DFT results

According to DFT (PBE), AlIn2Sb3 (space group P3m1) has a formation energy of -0.12 eV/atom.

According to DFT-LDA, a nanosheet of HfS2 has a formation energy of -1.67 eV/atom.